DFT results

crystal	case	method	remark	result
GaAs(100)-(2×2), ending in As-S pairs	recoil ejection of As from the surface, kick along the outward normal to the As atom, which has 2 As-Ga and 1 As-S bonds to the surface and is outermost, 1.28 nm² cell at 0 K	r²SCAN molecular dynamics	not checked against measurements	recoil energy at the ejection threshold 6.57 eV; ratio of the recoil energy threshold to the removal energy with atoms held fixed 1.29
InP(110) surface without adsorbates	recoil ejection of P from the surface, 1.47 nm² slab at 0 K, P launched along the outward normal from 0.01 Å below the top atom, 3 bonds to substrate In	r²SCAN molecular dynamics	not checked against measurements	recoil energy at the ejection threshold 6.45 eV; ratio of the recoil energy threshold to the removal energy with atoms held fixed 1.19
p(2×2)-reconstructed Si(100) slab (initially adsorbate-free, tilted dimers) with H added at a surface density of 5.1 nm⁻²	recoil ejection of H from the surface, PKA: outermost H with 1 H–Si bond to the surface, direction: outward normal, cell: 1.18 nm², temperature: 0 K	r²SCAN molecular dynamics	this method missed its lab check on differences between elements' cohesive energies	recoil energy at the ejection threshold 3.61 eV; ratio of the recoil energy threshold to the removal energy with atoms held fixed 1.03
surface obtained by adding 12.6 F atoms per nm² to bare Al(100)	recoil ejection of F from the surface, topmost F, bonded to 2 Al atoms of the slab, initial velocity along the outward normal, 1.27 nm² supercell, T = 0 K	r²SCAN molecular dynamics	this method missed its lab check on differences between elements' cohesive energies; the fragment may still share charge with the slab where its flight was stopped	recoil energy at the ejection threshold 9.40 eV; ratio of the recoil energy threshold to the removal energy with atoms held fixed 1.18
HF-modified Ge(100) (1.6 HF nm⁻² added to the bare p(2×2) buckled-dimer surface)	recoil ejection of F from the surface, PKA: outermost F with 1 F–Ge bond to the surface, direction: outward normal, cell: 1.28 nm², temperature: 0 K	r²SCAN molecular dynamics	this method missed its lab check on differences between elements' cohesive energies	recoil energy at the ejection threshold 5.11 eV; ratio of the recoil energy threshold to the removal energy with atoms held fixed 1.05
rearranged form of amorphous HfO2 with F, then modified (O replaced by 2 F: 5.0 per nm²)	recoil ejection of HfF5 from the surface, whole-group outward normal kick of HfF5 (shared ligands counted), surface bonds 2 Hf-F + 4 F-Hf, Hf depth 1.82 Å below the highest atom, 1.19 nm² cell at 0 K	r²SCAN molecular dynamics	not checked against measurements; may be off, as the trajectory didn't conserve energy well; a learned potential made the glass; the threshold for a recoil of one of its atoms alone could be quite different	threshold recoil energy for ejection of Hf as HfF4 7.52 eV